Computed values

crystal & symmetry & functional & mean interatomic distance between potassium and its 6 nearest neighbouring atoms [Å] \\
\hline
Cs3K2RbS6 & Imm2 & r2SCAN & 3.358 \\